DFT results

Sc3MgO in Pm-3m | SevenNet-l3i5 (machine-learned potential) (remark: without LO-TO splitting) | maximum zone-center phonon frequency (no LO-TO splitting) 303 cm-1
AgCuFe2O4 in P-6m2 | PET-OMat-S (machine-learned potential) (remark: without LO-TO splitting) | maximum zone-center phonon frequency (no LO-TO splitting) 712 cm-1
LuVN2 in P63/mmc | HISS (remark: without LO-TO splitting) | maximum zone-center phonon frequency (no LO-TO splitting) 763 cm-1
hexagonal ZnBaGe in P6$_3$/mmc, lattice parameters set to CaZnGe values | DFT-PBEsol (remark: without LO-TO splitting) | maximum zone-center phonon frequency (no LO-TO splitting) 251 cm-1
cubic GaMn$_2$W in Fm$\bar{3}$m | HSE12 (remark: without LO-TO splitting) | maximum zone-center phonon frequency (no LO-TO splitting) 219 cm-1
tetragonal Zn$_2$Mg$_3$Se$_5$ in I$\bar{4}$m2 | PBEsol+D3 (remark: without LO-TO splitting) | maximum zone-center phonon frequency (no LO-TO splitting) 351 cm-1
LaZrPd2Sb2 in P-3m1 | DFT-PBEsol (remark: without LO-TO splitting) | maximum zone-center phonon frequency (no LO-TO splitting) 183 cm-1
tetragonal Cu$_4$Ti$_3$ in I4/mmm | PET-OMat-S (machine-learned potential) (remark: without LO-TO splitting) | maximum zone-center phonon frequency (no LO-TO splitting) 318 cm-1
rhombohedral PtNi in R$\bar{3}$m, (10$\bar{1}$0)-plane biaxial strain: +0.75% | DFT (r2SCAN) (remark: without LO-TO splitting) | maximum zone-center phonon frequency (no LO-TO splitting) 223 cm-1
orthorhombic Hg$_4$SSe$_2$Te in Amm2 | DFT (r2SCAN) (remark: without LO-TO splitting) | maximum zone-center phonon frequency (no LO-TO splitting) 228 cm-1
cubic Heusler GaNi$_2$Mn | N12 (remark: without LO-TO splitting) | maximum zone-center phonon frequency (no LO-TO splitting) 244 cm-1
rhombohedral SrBaAsI in R3m, (11$\bar{2}$0) in-plane biaxial strain of +1.6%, no out-of-plane cell relaxation | hybrid DFT (HSE06) (remark: without LO-TO splitting) | maximum zone-center phonon frequency (no LO-TO splitting) 143 cm-1
orthorhombic Pb$_2$Cs$_2$I$_2$Cl$_3$Br in Amm2, +5.4% shear deformation between [100] and [001] | hybrid DFT (HSE06) (remark: without LO-TO splitting) | maximum zone-center phonon frequency (no LO-TO splitting) 214 cm-1
cubic Cu$_3$Cr in Fm$\bar{3}$m | DFT (r2SCAN) (remark: not the ground state; without LO-TO splitting) | maximum zone-center phonon frequency (no LO-TO splitting) 255 cm-1
tetragonal Cu$_3$AsTe$_4$ in I$\bar{4}$2m, [100] axis strained uniaxially by -1% | DFT-PBEsol (remark: without LO-TO splitting) | maximum zone-center phonon frequency (no LO-TO splitting) 197 cm-1
dehydroxylated pyrophyllite (Al$_2$Si$_4$O$_{11}$), [010] axis strained uniaxially by -1.5% | HSE06+D3(BJ) (remark: without LO-TO splitting) | maximum zone-center phonon frequency (no LO-TO splitting) 1158 cm-1
rhombohedral strontium hexafluorogermanate in R$\bar{3}$m | DFT (r2SCAN) (remark: without LO-TO splitting) | maximum zone-center phonon frequency (no LO-TO splitting) 642 cm-1
triclinic RuLaBa$_2$O$_6$ in P$\bar{1}$, (100)-plane biaxial strain: -0.5% | DFT-PBEsol (remark: not the ground state; without LO-TO splitting) | maximum zone-center phonon frequency (no LO-TO splitting) 733 cm-1
monoclinic Ga$_3$InAsSb$_3$ in Cm, P = 6 GPa | PET-MAD-S 1.6 (machine-learned potential) (remark: without LO-TO splitting) | maximum zone-center phonon frequency (no LO-TO splitting) 200 cm-1
tetragonal CuKCs$_4$O$_2$Se in P4/mmm | r2SCAN+D4 (remark: without LO-TO splitting) | maximum zone-center phonon frequency (no LO-TO splitting) 621 cm-1
Tl2SnTe in I-42d | SevenNet-0 (machine-learned potential) (remark: without LO-TO splitting) | maximum zone-center phonon frequency (no LO-TO splitting) 128 cm-1
trigonal Nb$_2$TaHfC$_2$ in P3m1 | DFT-PBEsol (remark: without LO-TO splitting) | maximum zone-center phonon frequency (no LO-TO splitting) 636 cm-1
tetragonal Ga$_2$TiMg in P4/mmm | MACE-MPA-0 (machine-learned potential) (remark: without LO-TO splitting) | maximum zone-center phonon frequency (no LO-TO splitting) 287 cm-1
tetragonal Rb$_2$TeO$_2$F$_4$ in I4/m | SevenNet-l3i5 (machine-learned potential) (remark: without LO-TO splitting) | maximum zone-center phonon frequency (no LO-TO splitting) 790 cm-1
tetragonal Mg$_2$Be$_2$SeTe$_3$ in P$\bar{4}$m2 | DFT (LDA) (remark: without LO-TO splitting) | maximum zone-center phonon frequency (no LO-TO splitting) 493 cm-1
orthorhombic Zn$_4$BeS$_4$Se in Imm2 | DFT (r2SCAN) (remark: without LO-TO splitting) | maximum zone-center phonon frequency (no LO-TO splitting) 552 cm-1
rhombohedral Zn$_3$Cd$_2$S$_2$Te$_3$ in R3m, (0001) in-plane biaxial strain of +2.4%, no out-of-plane cell relaxation | PET-OMat-S+D3(BJ) (machine-learned potential) (remark: without LO-TO splitting) | maximum zone-center phonon frequency (no LO-TO splitting) 298 cm-1
tetragonal NbTa$_2$ in I4/mmm | DFT-PBEsol (remark: without LO-TO splitting) | maximum zone-center phonon frequency (no LO-TO splitting) 183 cm-1
trigonal Zn$_2$CdSe$_3$ in P31m | DFT (r2SCAN) (remark: without LO-TO splitting) | maximum zone-center phonon frequency (no LO-TO splitting) 221 cm-1
tetragonal GaZnTaGe in I$\bar{4}$m2 | DFT-PBEsol (remark: without LO-TO splitting) | maximum zone-center phonon frequency (no LO-TO splitting) 229 cm-1
monoclinic SiAs in C2/m | HSE06+D3(BJ) (remark: without LO-TO splitting) | maximum zone-center phonon frequency (no LO-TO splitting) 540 cm-1
hexagonal TeAsCl in P6$_3$mc | MACE-MPA-0+D3(BJ) (machine-learned potential) (remark: without LO-TO splitting) | maximum zone-center phonon frequency (no LO-TO splitting) 253 cm-1